Simulation summary

## gas-phase dissociative electron attachment e⁻ + W(NtBu)2(NMe2) → W(NtBu)2 + NMe2⁻
r2SCAN-D4//ωB97X-D3(BJ) results
remark: not checked against measurements
0 K thermochemical threshold energy: 3.47 eV

## a-MgSiO₃, one H2 molecule, transition state at the bottleneck of one cell, in a ring of 4 Mg, 1 Si and 5 O atoms, centered 1.81 Å from the nearest atom of the unperturbed glass, shortest contact H–O 1.87 Å
r2SCAN+rVV10 results
remark: a learned potential made the glass; bonds of the glass change; counted from a lower form of the glass
highest harmonic vibrational wavenumber of the guest in the rigid glass: 4230 cm^-1
2nd largest harmonic wavenumber of the guest species with the host immobilized: 860 cm^-1
ω_harm of the guest (3rd highest mode, fixed host): 780 cm^-1
guest harm. vib. freq. (4th highest, glass fixed): 770 cm^-1
guest harm. vib. freq. (5th highest, glass fixed): 610 cm^-1